When Pd5Te (space group Cmmm) is calculated with HSE06, the calculated electronic band gap is 0.00 eV. In experiments on Pd5Te (phase not stated), the band gap is 0 eV (a metal, no gap).
When a VHf3NbC5(010) slab (space group Imm2) (9.0 Å thick layer) is calculated with MGGAC, the calculated electronic band gap is 0.00 eV.
When a Sr2MgPt2Sn3(010) slab (space group Cm) (6.6 Å thick layer) is calculated with vdW-DF3-opt1, the calculated electronic band gap is 0.00 eV.
We ran HSE06 on the (100) surface of V2Co2Au (space group P4/mbm) (13.6 Å film) and found that its calculated electronic band gap is 0.00 eV.